First-principles data

When a neutral Se-on-Mo antisite in monoclinic TiMoSe4 [Cm, #8] (36-atom supercell, elemental reference states) is calculated with vdW-DF-cx (remark: doubtful: it includes the strain energy of another functional's geometry), the ΔEf is 3.0 eV. We ran r2SCAN meta-GGA on a neutral Au-on-Al antisite (5-fold site) in tetragonal La2Pd4AuAl3 [P-4m2, #115] (40-atom supercell, elemental reference states) and found that its ΔEf is 0.2 eV. We ran SOGGA on MnRuNiAl [F-43m] and found that its electronic density of states near the Fermi level (within about 0.2 eV) is 0.659 states/eV per atom, its mean carrier speed at the Fermi energy is 1.544 10⁵ m/s, its spin polarization near the Fermi level is 76.79 % and its maximum site-projected spin moment is 3.130 μB. When orthorhombic MnNiGe is calculated with HSE06 hybrid DFT, the electronic density of states near the Fermi level (within about 0.4 eV) is 0.339 states/eV per atom, the spin polarization near the Fermi level is -8.48 % and the maximum site-projected spin moment is 3.976 μB. We ran PET-OMat-S+D3(BJ) (machine-learned potential) on I on the Se site (6-fold site) in triclinic Sb2SeTe2 [P-1, #2] (substitution level 1/6) and found that its ΔE_sub is 0.2 eV. We ran HSE06 hybrid DFT on a (010)-oriented monoclinic La6SbTe3S2 surface [C2/m, #12] (d_slab = 6.5 Å) (remark: doubtful: it includes the strain energy of another functional's geometry) and found that its surface formation energy is 0.8 J m⁻². When a neutral vacant Sc site in tetragonal Sc4ZrN4 [I4/m, #87] (36-atom supercell, elemental reference states) is calculated with GGA-PBEsol, the ΔEf is 4.7 eV. We ran GGA-PBEsol on a (10-10)-oriented trigonal Sc2Pd3Al surface [P-3m1, #164] (d_slab = 3.9 Å) and found that its surface formation energy is 1.6 J m⁻². When a (0001)-oriented rhombohedral Fe3Ir surface [R-3m, #166] (d_slab = 4.3 Å) is calculated with HSE06 hybrid DFT, the magnetization M is 2.6 μ_B/atom. When monoclinic Sn4Si4CGe7 [Pm, #6] is calculated with GGA-PBEsol, the lattice constant a is 8.072 Å, the lattice constant b is 4.008 Å and the lattice constant c is 12.03 Å. When a film, in (0001) orientation, of Ba2NiF6 (approximately 9 Å thick, indexed in the ordered unit cell, with Pb on the outermost Ba sites) is calculated with HSE06 hybrid DFT, the ionization energy is 7.8 eV. When a neutral vacant As site in orthorhombic La2PdAs [Cmcm, #63] (32-atom host supercell) is calculated with SOGGA, the electronic density of states near the Fermi level (within about 0.4 eV) is 0.747 states/eV per atom.